Task: estimate the PBEsol result for TiLi2Al (space group Fm-3m).
Answer: frequency of the lowest Γ-point optical mode (negative values denote imaginary frequencies) 240.3 1/cm

Task: estimate the PET-MAD-S 1.6 (machine-learned potential) result for rhombohedral PbHgF<sub>3</sub> (space group R3c).
Answer: frequency of the lowest Γ-point optical mode (negative values denote imaginary frequencies) -147.7 1/cm

Task: estimate the PET-OMat-S (machine-learned potential) result for trigonal ordered Cd<sub>0.5</sub>Zn<sub>0.5</sub>S<sub>0.5</sub>Se<sub>0.5</sub> (space group P3m1).
Answer: frequency of the lowest Γ-point optical mode (negative values denote imaginary frequencies) 47.98 1/cm

Task: estimate the PBEsol result for trigonal Sn<sub>3</sub>SSe<sub>2</sub> (space group P-3m1) (P = 4.5 GPa).
Answer: frequency of the lowest Γ-point optical mode (negative values denote imaginary frequencies) 72.52 1/cm

Q: What does r²SCAN+D3(BJ) give for trigonal PtTe<sub>2</sub> (space group P-3m1)?
A: The frequency of the lowest Γ-point optical mode (negative values denote imaginary frequencies) is 105.2 1/cm.

Q: What does SevenNet-0 (machine-learned potential) give for tetragonal MnFePdNi (space group P4mm)?
A: The frequency of the lowest Γ-point optical mode (negative values denote imaginary frequencies) is 89.00 1/cm.

Task: estimate the PET-OMat-S+D3(BJ) (machine-learned potential) result for TeSe (space group P3221).
Answer: frequency of the lowest Γ-point optical mode (negative values denote imaginary frequencies) 41.50 1/cm

Q: What does PBEsol give for CSiO4 (space group P-6m2)?
A: The frequency of the lowest Γ-point optical mode (negative values denote imaginary frequencies) is -287.2 1/cm, the direction-averaged optical dielectric constant is 2.352, the directionally averaged long-wavelength refractive index is 1.534 and the refractive index difference n<sub>e</sub> − n<sub>o</sub> is 0.012.

Task: estimate the PET-MAD-S 1.6 (machine-learned potential) result for ScInN2 (space group P4/mmm).
Answer: frequency of the lowest Γ-point optical mode (negative values denote imaginary frequencies) 169.8 1/cm

Q: What does PET-MAD-S 1.6 (machine-learned potential) give for tetragonal WO<sub>3</sub> (space group P4/nmm) (ε<sub>biax</sub> = +1.6% in the (001) plane)?
A: The frequency of the lowest Γ-point optical mode (negative values denote imaginary frequencies) is -213.6 1/cm.

Q: What does PET-OMat-S (machine-learned potential) give for Cd2ZnS2Se (space group I-4m2)?
A: The frequency of the lowest Γ-point optical mode (negative values denote imaginary frequencies) is 44.62 1/cm.

Task: estimate the PET-MAD-S 1.6 (machine-learned potential) result for AsGa4AlN6 (space group P3m1).
Answer: frequency of the lowest Γ-point optical mode (negative values denote imaginary frequencies) -31.94 1/cm